Calculated properties

| Crystal | Symmetry | Case | Theory | Remark | Result |
|---|---|---|---|---|---|
| Cu2MgSnS4 | I-42m | Sn on Mg's site | r2SCAN with HSE06 band edges | further charges may be stable | ZPL energy for hole capture by the 0 charge state 0.84 eV; E_rel (h⁺ capture at q = 0) 0.27 eV; avg. phonon energy (h⁺ capture at q = 0) 25 meV; Huang–Rhys factor (lower bound) for hole capture in the 0 charge state 10.9; classical NMP hole-capture barrier (initial charge state 0) 0.29 eV; peak photon energy emitted if hole capture by the 0 charge state is radiative 0.57 eV |
| Ga2S3 | Imm2 | Zn incorporated on the Ga sublattice (Zn_Ga) | r2SCAN with HSE06 band edges | further charges may be stable | 0–0 transition energy for electron capture starting from charge state 0 1.76 eV; E_rel (e⁻ capture at q = 0) 0.58 eV; average phonon energy ⟨ħω⟩ for electron trapping at a defect of charge 0 29 meV; lower limit of the Huang-Rhys parameter for electron capture at q = 0 19.9; classical ΔEb for nonradiative electron capture at charge 0 0.60 eV; peak photon energy emitted if electron capture by the 0 charge state is radiative 1.18 eV |
| Li8TaNb7O24 | R3 | W on Ta's site | DD-RSH-CAM | - | ZPL energy for hole capture by the 0 charge state 4.66 eV; E_rel (h⁺ capture at q = 0) 1.16 eV; avg. phonon energy (h⁺ capture at q = 0) 90 meV; Huang–Rhys factor (lower bound) for hole capture in the 0 charge state 12.9; classical NMP hole-capture barrier (initial charge state 0) 2.63 eV; peak photon energy emitted if hole capture by the 0 charge state is radiative 3.50 eV |
| Ga7Se10 | R32 | Br incorporated on the Se sublattice (Br_Se), site 9d at 0.59 0 0 | r2SCAN+rVV10 with HSE06 band edges | further charges may be stable | ZPL energy for hole capture by the -1 charge state 1.82 eV; E_rel (h⁺ capture at q = -1) 0.66 eV; avg. phonon energy (h⁺ capture at q = -1) 16 meV; Huang–Rhys factor (lower bound) for hole capture in the -1 charge state 41.3; classical NMP hole-capture barrier (initial charge state -1) 0.51 eV; peak photon energy emitted if hole capture by the -1 charge state is radiative 1.16 eV |
| Tb3ONSe2 | C2/m | C on N's site | r2SCAN with HSE06 band edges | - | ZPL energy for hole capture by the -1 charge state 1.56 eV; E_rel (h⁺ capture at q = -1) 0.50 eV; avg. phonon energy (h⁺ capture at q = -1) 34 meV; Huang–Rhys factor (lower bound) for hole capture in the -1 charge state 14.6; classical NMP hole-capture barrier (initial charge state -1) 0.56 eV; peak photon energy emitted if hole capture by the -1 charge state is radiative 1.06 eV |
| ZnBe3Se4 | P-43m | F on Se's site | r2SCAN with HSE06 band edges | - | ZPL energy for hole capture by the -1 charge state 1.92 eV; E_rel (h⁺ capture at q = -1) 0.83 eV; avg. phonon energy (h⁺ capture at q = -1) 37 meV; classical NMP hole-capture barrier (initial charge state -1) 0.36 eV; peak photon energy emitted if hole capture by the -1 charge state is radiative 1.09 eV; PL FWHM (300 K, hole capture, initial charge -1) 0.53 eV |
| CaAu2O4 | I4_1/a | N incorporated on the O sublattice (N_O) | r2SCAN with HSE06 band edges | - | ZPL energy for hole capture by the -1 charge state 2.56 eV; E_rel (h⁺ capture at q = -1) 0.35 eV; avg. phonon energy (h⁺ capture at q = -1) 51 meV; Huang–Rhys factor (lower bound) for hole capture in the -1 charge state 6.9; classical NMP hole-capture barrier (initial charge state -1) 3.51 eV; peak photon energy emitted if hole capture by the -1 charge state is radiative 2.21 eV |
| BiIn2Se4 | P4/nnc | interstitial H | r2SCAN+rVV10 with HSE06 band edges | - | ZPL energy for hole capture by the 0 charge state 1.25 eV; E_rel (h⁺ capture at q = 0) 0.67 eV; peak photon energy emitted if hole capture by the 0 charge state is radiative 0.58 eV; PL FWHM (300 K, hole capture, initial charge 0) 0.45 eV |
| KCu3Te2 | C2/m | Zn incorporated on the Cu sublattice (Zn_Cu), site 4i at 0.09 0 0.41 | r2SCAN with HSE06 band edges | - | ZPL energy for hole capture by the 0 charge state 0.73 eV; E_rel (h⁺ capture at q = 0) 0.23 eV; avg. phonon energy (h⁺ capture at q = 0) 13 meV; Huang–Rhys factor (lower bound) for hole capture in the 0 charge state 17.7; classical NMP hole-capture barrier (initial charge state 0) 0.26 eV; peak photon energy emitted if hole capture by the 0 charge state is radiative 0.50 eV |
| K4ZnAs2 | R-3m | Li incorporated on the Zn sublattice (Li_Zn) | r2SCAN+rVV10 with HSE06 band edges | further charges may be stable | 0–0 transition energy for electron capture starting from charge state 0 0.42 eV; E_rel (e⁻ capture at q = 0) 0.24 eV; average phonon energy ⟨ħω⟩ for electron trapping at a defect of charge 0 21 meV; lower limit of the Huang-Rhys parameter for electron capture at q = 0 11.3; classical ΔEb for nonradiative electron capture at charge 0 0.04 eV |
| Mg3N2 | Ia-3 | Li on Mg's site | r2SCAN with HSE06 band edges | further charges may be stable | 0–0 transition energy for electron capture starting from charge state 0 1.88 eV; E_rel (e⁻ capture at q = 0) 0.47 eV; average phonon energy ⟨ħω⟩ for electron trapping at a defect of charge 0 62 meV; lower limit of the Huang-Rhys parameter for electron capture at q = 0 7.5; classical ΔEb for nonradiative electron capture at charge 0 1.07 eV; peak photon energy emitted if electron capture by the 0 charge state is radiative 1.41 eV |
| Ge4Se9 | Pca21 | As on Se's site, site 4a at 0.15 0.3 0.09 | r2SCAN+rVV10 with HSE06 band edges | - | ZPL energy for hole capture by the -1 charge state 1.37 eV; E_rel (h⁺ capture at q = -1) 0.26 eV; avg. phonon energy (h⁺ capture at q = -1) 28 meV; classical NMP hole-capture barrier (initial charge state -1) 1.18 eV; peak photon energy emitted if hole capture by the -1 charge state is radiative 1.11 eV; PL FWHM (300 K, hole capture, initial charge -1) 0.29 eV |
| CsTmS2 | R-3m | S vacancy (V_S) | r2SCAN+rVV10 with HSE06 band edges | further charges may be stable | ZPL energy for hole capture by the +1 charge state 1.86 eV; E_rel (h⁺ capture at q = +1) 0.70 eV; avg. phonon energy (h⁺ capture at q = +1) 21 meV; Huang–Rhys factor (lower bound) for hole capture in the +1 charge state 34.0; classical NMP hole-capture barrier (initial charge state +1) 0.48 eV; peak photon energy emitted if hole capture by the +1 charge state is radiative 1.16 eV |
| reidite (ZrSiO4) | - | O vacancy (V_O) | r2SCAN with HSE06 band edges | - | ZPL energy for hole capture by the 0 charge state 3.49 eV; E_rel (h⁺ capture at q = 0) 1.60 eV; avg. phonon energy (h⁺ capture at q = 0) 58 meV; classical NMP hole-capture barrier (initial charge state 0) 0.56 eV; peak photon energy emitted if hole capture by the 0 charge state is radiative 1.89 eV; PL FWHM (300 K, hole capture, initial charge 0) 0.80 eV |
| Mg2InPN4 | Pmn2_1 | Fe incorporated on the Mg sublattice (Fe_Mg) | r2SCAN with HSE06 band edges | - | ZPL energy for hole capture by the 0 charge state 2.05 eV; E_rel (h⁺ capture at q = 0) 0.49 eV; avg. phonon energy (h⁺ capture at q = 0) 79 meV; Huang–Rhys factor (lower bound) for hole capture in the 0 charge state 6.3; classical NMP hole-capture barrier (initial charge state 0) 1.23 eV; peak photon energy emitted if hole capture by the 0 charge state is radiative 1.56 eV |
| HgCdTe2 | Pmn2_1 | Te interstitial (Te_i) | r2SCAN+rVV10 with HSE06 band edges | further charges may be stable | 0–0 transition energy for electron capture starting from charge state +2 0.52 eV; E_rel (e⁻ capture at q = +2) 0.70 eV; average phonon energy ⟨ħω⟩ for electron trapping at a defect of charge +2 10 meV; lower limit of the Huang-Rhys parameter for electron capture at q = +2 70.7; classical ΔEb for nonradiative electron capture at charge +2 0.01 eV |